Within G0W0 from HSE06, anti-K2NiF4-type Sr₄Sb₂O is found to have a smallest direct quasiparticle gap from G0W0 on top of HSE06 of 2.29 eV and an excess of the smallest direct quasiparticle bandgap over the fundamental one in one-shot GW from HSE06 of 0.16 eV.
Within G0W0 from HSE06, monoclinic Be₂ZnSe₃ (space group Cc) is found to have a smallest direct quasiparticle gap from G0W0 on top of HSE06 of 4.69 eV and an excess of the smallest direct quasiparticle bandgap over the fundamental one in one-shot GW from HSE06 of 0.29 eV.
Within G0W0 from HSE06, Ba3PbCl4F4 (space group P4mm) is found to have a smallest direct quasiparticle gap from G0W0 on top of HSE06 of 8.05 eV and an excess of the smallest direct quasiparticle bandgap over the fundamental one in one-shot GW from HSE06 of 0.11 eV.
Within G0W0 from HSE06, Mg2SeS (space group R3m) is found to have a smallest direct quasiparticle gap from G0W0 on top of HSE06 of 4.93 eV and an excess of the smallest direct quasiparticle bandgap over the fundamental one in one-shot GW from HSE06 of 0.00 eV.
Within G0W0 from HSE06, LaZrTa3O11 (space group C2) is found to have a smallest direct quasiparticle gap from G0W0 on top of HSE06 of 5.85 eV and an excess of the smallest direct quasiparticle bandgap over the fundamental one in one-shot GW from HSE06 of 0.11 eV.
As measured, CdS0.8Te0.2 (alloy, wurtzite, P63mc) has an optical gap of 2.0 eV (film, direct allowed transition, optical transmission). Cd5TeS4 (space group I-4) was studied in G0W0 from HSE06, where its smallest direct quasiparticle gap from G0W0 on top of HSE06 equals 2.34 eV and its excess of the smallest direct quasiparticle bandgap over the fundamental one in one-shot GW from HSE06 equals 0.00 eV.
Within G0W0 from HSE06, hexagonal actinium nitride (space group P6₃mc) (start: HSE06) is found to have a smallest direct quasiparticle gap from G0W0 on top of HSE06 of 1.87 eV and an excess of the smallest direct quasiparticle bandgap over the fundamental one in one-shot GW from HSE06 of 0.64 eV.
Within G0W0 from HSE06, Al2GeSe (space group I-42d) is found to have a smallest direct quasiparticle gap from G0W0 on top of HSE06 of 2.42 eV and an excess of the smallest direct quasiparticle bandgap over the fundamental one in one-shot GW from HSE06 of 0.19 eV.